Compound & Space group & System & Theory & Remark & Result \\
\hline
4H-silicon carbide & - & Pt in an interstitial position (Ptᵢ), 4H polytype, charge -1, spin 1/2, about C1 symmetry, nucleus: Pt with 3 C at 2.01 to 2.30 Å and 5 Si at 2.13 to 2.60 Å, part of the defect, 2.13 Å from the atom with the most spin & PBEsol on HSE06 geometries & - & local spin population from Voronoi analysis 0.006 electrons \\
hafnia & Pca2₁, orthorhombic & H in an interstitial position next to Al at the Hf position (Hᵢ–Al_Hf), charge -1, spin 1/2, about C1 symmetry, nucleus: Hf with 7 O at 2.04 to 2.26 Å, 3.22 Å from the atom with the most spin & DFT-HSE06 & this charge is never the stable one; the electron may be partly the host's own & local spin population from Voronoi analysis 0.218 electrons; s contribution to the site's PAW-sphere spin magnetisation 0.001 electrons; p contribution to the site's PAW-sphere spin magnetisation 0.004 electrons; integrated d spin density inside the atomic PAW sphere 0.171 electrons \\